Simulation summary

Formula	Symmetry	System	Functional	Remark	Substitution energy [eV]
Al1 As2 In4 P3	Cm, monoclinic	silicon at the arsenic position (Si(As)), 1 in 6	rVV10	doubtful: it includes the strain energy of another functional's geometry	1.52
C2 Hf1 Si1	P63mc, hexagonal	tin at the silicon position (Sn(Si)) (site 2 of 2), 1 in 12	DFT-r2SCAN	-	1.14
Pt3 S4 Se1 Te1	-	iodine at the sulfur position (I(S)) (site 1 of 2) in a sheet, 1 in 16	DFT (LDA)	doubtful: it includes the strain energy of another functional's geometry	0.54
TlIn4I5 (thallium indium iodide)	C2/m, monoclinic	lead at the indium position (Pb(In)) (site 2 of 2), 1 in 12	DFT-r2SCAN	doubtful	1.05
AlB2-type tantalum diboride	P6/mmm, hexagonal	hafnium at the tantalum position (Hf(Ta)), 1 in 8	DFT (LDA)	doubtful: it includes the strain energy of another functional's geometry	-1.16
Mo3 Re1 S6 Te2	P1, triclinic	arsenic at the sulfur position (As(S)) (site 6 of 6), 1 in 12	rVV10	-	0.81
Ga4Al2PAs5	R3	Sb substituting for P, 1 in 4	DFT-HSE06	doubtful: it includes the strain energy of another functional's geometry	0.72
L21 MnCo2Al	-	titanium at the manganese position (Ti(Mn)), 1 in 8	DFT-PBEsol	-	-1.22
Co7Al12 intermetallic	P-1, triclinic	gallium at the aluminum position (Ga(Al)) (site 4 of 6), 1 in 24	DFT-HSE06	doubtful: it includes the strain energy of another functional's geometry	0.31
La6CoTe2 (lanthanum cobalt telluride)	P31m, trigonal	yttrium at the lanthanum position (Y(La)) (13-fold site), 1 in 18	DFT-PBEsol	-	0.26
Hf3ZrN2	P-3m1	F substituting for N (next to 6 Hf), 1 in 12	DFT-r2SCAN	doubtful	0.50
VMnRuZn intermetallic	F-43m, cubic	molybdenum at the ruthenium position (Mo(Ru)), 1 in 8	SevenNet-0 (machine-learned potential)	-	0.66
In2AlN3	P3m1	O substituting for N (site 2 of 6), 1 in 18	DFT-PBEsol	-	-2.20
Mg5Sb	Cmmm	Mn substituting for Mg (site 2 of 3), 1 in 30	MACE-MPA-0 (machine-learned potential)	-	0.58
Ag4 O4 S1 Te1	P213, cubic	gold at the silver position (Au(Ag)) (6-fold site), 1 in 16	DFT-HSE06	-	0.42
AgInHfS4 (silver indium hafnium sulfide)	Imma, orthorhombic	lead at the indium position (Pb(In)), 1 in 4	DFT-PBEsol	-	1.00